First-principles data

We ran PBEsol on Ge on Ga's site in α-Ga2O3 (R-3c) (charge +1) and found that its on-site force constant of Ge along the softest direction is 22.7 eV/Å², its intermediate principal value of the onsite force-constant tensor Φii of the germanium atom is 26.3 eV/Å² and its on-site force constant of Ge along the stiffest direction is 26.3 eV/Å².
We ran r²SCAN on a near-interface Si dangling bond backed by three C, SiO2 on 4H-SiC(1-100) (depth 0.3 Å in 4H-SiC, interface 1) (remark: one site in one model; shallow levels aren't counted) and found that its equilibrium charge state for EF = E_VBM of 4H-SiC is 1 e and its lowest-formation-energy charge state at the 4H-SiC conduction band minimum is -1 e.
When the gas-phase dissociative electron attachment e⁻ + PMe2(NHMe) → PMe(NHMe)⁻ + CH3 is calculated with CCSD(T)//ωB97X-D3(BJ) (remark: not checked against measurements), the thermochemical onset at 0 K is 2.49 eV.
We ran HSE06-D3(BJ)//r2SCAN+rVV10 on bis(ethylcyclopentadienyl)ruthenium adsorbed on a full inhibitor layer of methanesulfonic acid (bound by MeSO3H + OH* → CH3SO3* + H2O; 0.7 per nm²) on methylated amorphous SiO2 (a model of SiOCH), with 2.8 Si-CH3 and 1.4 OH per nm² (1.45 nm² cell) (remark: not checked against measurements; one patch of a glass that a learned potential made; the slab may have a lower form) and found that its molecular adsorption energy (negative if bound) is -0.77 eV.
When the 12 O atoms (those within 4 Å of the defect) at an O vacancy (charge 0; the missing O was bonded to 2 In, 1 Ga and 1 Zn; nearest metals Ga at 1.5 Å, Zn at 2.2 Å, In at 2.3 Å, In at 2.8 Å and Ga at 3.3 Å) in amorphous InGaZnO4 (cooled at 270 K/ps) is calculated with r²SCAN (remark: not checked against measurements; a learned potential made the glass), the average initial-state O 1s core-level binding energy shift relative to the same atoms in the defect-free structure is -0.01 eV.
When the etch step (*Si)(*SiF)2SiF + H2O(g) → (*Si)(*SiF)SiF(OH) + *SiHF (H2O breaking the Si-Si chain bond) on Si(110), with one F on each top Si atom (1.25 nm² cell) is calculated with transition-state theory on HSE06-D3(BJ)//r2SCAN+rVV10 (remark: r2SCAN+rVV10 missed its lab check on barriers), the decadic logarithm of the barrier-crossing frequency per vacant site in s⁻¹ from the gas at 1 Torr and 25 °C is -42.3, the decadic logarithm of the barrier-crossing frequency per vacant site in s⁻¹ from the gas at 1 Torr and 250 °C is -23.0, the decadic logarithm of the barrier-crossing frequency per vacant site in s⁻¹ from the gas at 1 Torr and 600 °C is -12.6, the log₁₀ of the surface reaction rate constant k (s⁻¹) from the adsorbed state at 25 °C is -37.1, the log₁₀ of the surface reaction rate constant k (s⁻¹) from the adsorbed state at 250 °C is -16.1 and the log₁₀ of the surface reaction rate constant k (s⁻¹) from the adsorbed state at 600 °C is -4.9.
When the gas-phase dissociative electron attachment e⁻ + Ni(MeCp)(allyl) → Ni(allyl)⁻ + MeCp is calculated with r2SCAN-D4//ωB97X-D3(BJ) (remark: not checked against measurements), the thermochemical onset at 0 K is 3.35 eV.
When Co(iPr-dad)2 adsorbed on Al/Co-terminated CoAl(110) (iPr-dad: 1,4-diisopropyl-1,4-diazabutadiene) is calculated with detailed balance with unit sticking on optB88-vdW//rev-vdW-DF2 (remark: the same calculation in rev-vdW-DF2 missed its lab check on binding energies), the lg(k_des/s⁻¹) at T = 200 °C is 0.8, the lg(k_des/s⁻¹) at T = 300 °C is 4.7 and the lg(k_des/s⁻¹) at T = 400 °C is 7.4.
We ran LDA on antipolar orthorhombic (Pbca) HfO2 with Mg on 9.38% of the cation sites and compensating vacancies on 4.69% of the O sites (stress-free, one quasi-random Hf29Mg3O61 cell) (remark: not checked against measurements) and found that its energy relative to the polar orthorhombic Pca2_1 phase is -14.0 meV per formula unit.
We ran r2SCAN with spin–orbit coupling on PtPb3Bi (P4_2/mnm) (DFT-r2SCAN optimised crystal structure) (remark: without dispersion, so weakly bound layers or chains may lie too far apart) and found that its a-axis ρ₀λ figure of merit in the constant-mean-free-path approximation is 49.1 ×10⁻¹⁶ Ω m², its product of bulk resistivity and electron mean free path for current along c, with constant mean free path is 14.5 ×10⁻¹⁶ Ω m² and its ratio λ/⟨σ⟩ of mean free path to direction-averaged conductivity (constant λ) is 27.4 ×10⁻¹⁶ Ω m².
We ran r2SCAN + T-matrix and Boltzmann transport on Fe_Hf in monoclinic HfO2 (1 × 10^20 defects per cm^3, each with charge -1 and 5 unpaired electrons, no scattering by free carriers, mean over crystal directions) (remark: this method missed its lab check on dopants that give free carriers; leaves out scattering by the defect's spin or reorientation; the host's anharmonic force constants fit less well than usual) and found that its lattice thermal conductivity κL at 300 K in the mass-only approximation for defect scattering is 12.4 W m-1 K-1.
We ran ωB97M-V//ωB97X-D3(BJ) on gaseous InCl3(NHMe2) (name: trichloro(dimethylamine)indium) and found that its E⁺(R_cation) − E⁺(R_neutral) for a cation made of weakly interacting fragments is -1.68 eV.
When an N atom (in C9H24NO3Si, which has no bond to the surface; bonded to 3 H and C; donating an H bond to O) of reacted (3-aminopropyl)triethoxysilane (turned into C9H24NO3Si (with H from the slab, with no bond to the surface)) on H/Ru(0001) (1 ML, fcc hollow) (at a coverage of 0.63/nm²) is calculated with r2SCAN+rVV10 (remark: other products may be lower), the shortest N–H bond length is 1.02 Å, the distance from N to its farthest bonded H neighbor is 1.05 Å, the bonded N–C distance is 1.49 Å, the H···O distance as donor D in D–H···O is 1.76 Å and the perpendicular height above the outermost heavy atom of the adsorbate-free substrate is 3.1 Å.
When gaseous NbOCl (name: chlorooxoniobium) is calculated with ωB97X-D3(BJ), the Hirshfeld charge of the niobium atom is 0.68 e, the Hirshfeld charge of the oxygen atom is -0.40 e, the Hirshfeld charge of the chlorine atom is -0.28 e, the spin population (Hirshfeld) of the niobium atom is 1.97, the spin population (Hirshfeld) of the oxygen atom is -0.02 and the spin population (Hirshfeld) of the chlorine atom is 0.06.
When an O atom (bonded to 3 Hf at 2.01 to 2.13 Å; 0.1 Å from the defect's centre; 4.3 Å into the amorphous HfO2 from the interface) at an O vacancy (charge +2; 4.2 Å into the amorphous HfO2 from the interface) in a stack of HfO2/Si(001) interface is calculated with r2SCAN ΔSCF on HSE06 geometries (remark: atoms' shifts narrowly missed their lab check; one small model of the interface; includes a wider rearrangement of the stack; atoms move off their sites; the defect has rebonded away from its first site; not converged with the cell's size), the ΔEB(O 1s) relative to the same atom in the defect-free system is 0.43 eV.
We ran r²SCAN on Mn_Si in β-Si3N4 (spin magnetic moments of 4 and 5 μB in charge states -1 and -2, respectively) (remark: from an extrapolated curve; such barriers missed their lab check, and real ones can be far lower) and found that its Eb,p (classical, CC diagram, q = -2 before capture) is 1.30 eV.
We ran ωB97X-D3(BJ) on the gas-phase oxidative addition Ru(acac)2(CO) + HCl → RuH(acac)2Cl(CO) (acac: acetylacetonate) (remark: a species has a lower, rearranged form) and found that its interatomic distance of the former Cl–H bond in the product is 3.48 Å, its Mayer bond order of the broken Cl-H bond in the product is 0.00, its Ru–Cl internuclear separation for the product's new bond is 2.35 Å, its Mayer bond order (MBO) of the newly formed Ru–Cl bond in the product is 0.94, its Ru–H internuclear separation for the product's new bond is 1.58 Å and its Mayer bond order (MBO) of the newly formed Ru–H bond in the product is 0.68.
We ran HSE06 on an O vacancy near the interface of HfO2/SiO2 on Si(110) (0.9 Å into the amorphous HfO2 from interface 2, the first interface of SiO2 with HfO2, at a site bonded to 3 Hf) (remark: one site in one model; a lower structure may be missing; this method missed its lab check) and found that its Et − Ev (+2/0), Si is 0.81 eV, its thermodynamic transition level (+2/0), energy below the conduction band minimum of Si is 0.32 eV, its defect level (+2/0) above EV of a-SiO2 is 4.52 eV, its (+2/0) charge transition level below the CBM of amorphous SiO2 is 2.95 eV, its defect level (+2/0) above EV of a-HfO2 is 3.63 eV and its (+2/0) charge transition level below the CBM of amorphous HfO2 is 1.92 eV.
When the aqueous cleavage of the Si-O bond of Si(OH)2-O in the ring Si(OH)2O(Si(OH)2O) (a cluster model of strained SiO2) by HF (3 further explicit waters, etchant at 1 mol/L, associative path) is calculated with DLPNO-CCSD(T)/CBS//B3LYP-D4 plus ωB97M-V/SMD solvation (remark: this method missed its lab check; the change with temperature is unreliable), the log₁₀(k_TST/s⁻¹) per bond (80 °C, [etchant] = 1 M) is 6.4.
We ran rev-vdW-DF2 on MoCl4* → MoCl3* + Cl* on the Mo/N-terminated β-Mo2N(001) surface (remark: this method puts whole depositions too far uphill) and found that its ΔrE for separately adsorbed species is 0.16 eV.
We ran RPBE//rev-vdW-DF2 on CH3CH2C(ads) → CH3CHC(ads) + H(ads) on NiSi(111) with mixed Ni/Si termination (remark: not checked against measurements) and found that its ΔrE for separately adsorbed species is -0.19 eV.
We ran HSE06-D3(BJ)//r2SCAN+rVV10 on the reaction Ag(NH3)* + Cl* → Ag vacancy + AgCl(NH3)(g) at a top Ag atom (originally bonded to 4 Cl) on (100)-oriented AgCl surface (lateral cell area of 1.81 nm²) (remark: not checked against measurements; the whole slab distorted, so it may not be the real surface) and found that its etch product desorption energy is 2.20 eV.
We ran B2GP-PLYP-D3(BJ)//ωB97X-D3(BJ) on gaseous SeF6 (name: selenium hexafluoride) (remark: not checked against measurements) and found that its ionisation energy (vertical) is 15.40 eV, its adiabatic ionisation potential (AIP) for forming the cation as weakly bound fragments is 14.33 eV, its vertical EA is 1.51 eV and its first VDE of the corresponding monoanion is 4.47 eV.
We ran ωB97M-V/C-PCM//B3LYP-D4 on the reaction in which HF, acting with the H3O⁺ cation, splits the Zr–O bond of Zr(OH)3–OSi(OH)3 (a cluster model of zirconium silicate) in water (explicit solvation by 3 extra waters, 1 molar etchant in preassociated form, bond from metal to entering group formed first) (remark: this method missed its lab check; the metal has fewer neighbors than in many solids, so may react far more easily than its film; the metal may hold too few waters; ωB97M-V's barriers on metals are below measured ones; forms with a further bridge, which can be much lower, were left out) and found that its largest free energy barrier at 25 °C measured from the reactants or any preceding minimum is 90.4 kJ/mol and its log10 of the reaction rate per bond in 1/s from the Eyring equation at 25 °C with the preassociated etchant complex at 1 M is -3.0.
When TaF5 on hydroxylated monoclinic ZrO2(-111) with 4.5 bridging OH per nm² (associative (non-dissociative) adsorption at 0.75 nm⁻²) is calculated with ωB97M-V//r2SCAN+rVV10 (remark: not checked against measurements; counts from the monomer, though the vapour can be largely dimers; a bond of the surface opens), the adsorption energy, negative when adsorption is favourable is -3.85 eV.
We ran PBE0-D3(BJ)//ωB97X-D3(BJ) on the reaction Ni(CO)3(PF3)(g) + e⁻ → Ni(CO)3(g) + PF3⁺(g) + 2e⁻ (remark: not checked against measurements) and found that its thermochemical onset at 0 K is 12.33 eV.
When the B-O pair (interstitial B and interstitial O) in Cu (Fm-3m) (3.86 Å pair in a 108-site cell, first shells of 6 Cu for B and 6 Cu for O, 1 host atom common to both) is calculated with PBEsol on rescaled r2SCAN geometries (remark: not checked against measurements; the lone B has another site of nearly the same energy), the E_bind (> 0 attractive, < 0 repulsive) is 0.123 eV.
We ran B2GP-PLYP-D3(BJ)//ωB97X-D3(BJ) on gaseous SiH2(SiMe3) (name: dihydrido(trimethylsilyl)silicon) (remark: not checked against measurements) and found that its ionisation energy (vertical) is 7.65 eV, its vertical EA is 0.84 eV, its adiabatic electron affinity is 1.45 eV and its first VDE of the corresponding monoanion is 2.11 eV.
We ran r²SCAN on polar orthorhombic (Pca21) Hf0.25Zr0.75O2 with Ce on 3.12% of the cation sites (stress-free, single Zr24Hf7CeO64 special quasirandom structure, collective polarization reversal through the nonpolar tetragonal intermediate) (remark: not checked against measurements) and found that its energy barrier for polarization reversal is 44.0 meV per formula unit, its energy difference between the reversed and initial states at fixed dopant positions is -0.1 meV per formula unit and its Ps along c (ΔP/2) is 50.6 μC/cm2.
We ran r2SCAN with semicore states on an O atom (bonded to 1 Ga and 3 Zn at 1.84 to 2.30 Å) in amorphous Ga-Zn oxide (Ga:Zn = 1:2) (defect-free, quenched sample 2) (remark: such values missed their lab check; a learned potential made the glass) and found that its ¹⁷O quadrupolar coupling constant C_Q is -2.64 MHz.
When CH3(ads) → CH2(ads) + H(ads) on RhAl(110) with mixed Al/Rh termination is calculated with optB88-vdW//rev-vdW-DF2 (remark: not checked against measurements), the ΔrE for separately adsorbed species is 0.32 eV.
We ran r2SCAN+rVV10 on BCl3 adsorbed on freestanding graphene (associative (non-dissociative) adsorption at 0.77 nm⁻²) (remark: not checked against measurements) and found that its adsorption energy, negative when adsorption is favourable is -0.38 eV.